First-principles data

crystal; symmetry; theory; result
BiTiBO5; C2/c; r²SCAN; "EFG Vzz (Bi) 38.3 ×10²¹ V/m²; EFG asymmetry parameter η at the Bi site 0.58; absolute value of the nuclear quadrupole coupling constant of bismuth 391 MHz; highest ν_NQR(Bi) 63.4 MHz; EFG Vzz (Ti) -10.2 ×10²¹ V/m²; EFG asymmetry parameter η at the Ti site 0.34"
Ag1 Au1 Ca2; P2₁/m, #11; r²SCAN; V/N 25.9 Å³/atom
Ni1 Te1; R-3m, #166; r2SCAN+rVV10; "T_lum (film thickness 10 nm) 45 %; hyperbolic window width 0.02 eV; interband ε2 averaged over 800–2500 nm 31"
As1 Cu2 O5; Cmcm, #63; r²SCAN; enthalpy of formation -0.86 eV atom⁻¹
F9 In3 V2; R-3c, #167; HSE06; theoretical bandgap 3.33 eV
As1 Au1 Mg2; Amm2, #38; r²SCAN; "modulus of elasticity in shear 28.1 GPa; modulus of elasticity in tension 74.8 GPa; Poisson ratio (ν) 0.33; calculated density 6.89 g cm⁻³; bulk modulus (K) 72.6 GPa; A^U 1.2"
As1 Ge2 Ru3 Sc3; P-62m, #189; r²SCAN; enthalpy of formation -0.87 eV atom⁻¹
As3 Cl2 Ge1 La6; C2/m, #12; r2SCAN+rVV10; "mean Bader charge on lanthanum atoms 1.54 e; mean Bader charge on germanium atoms -1.95 e; mean Bader charge on arsenic atoms -1.80 e; mean Bader charge on chlorine atoms -0.94 e"